Calculated properties

r2SCAN, Reuss's bound at 300 K gives HfTa₂Co₂CuInSn₂ [P3m1] a Reuss bulk modulus at 300 K by r2SCAN of 150.0 GPa.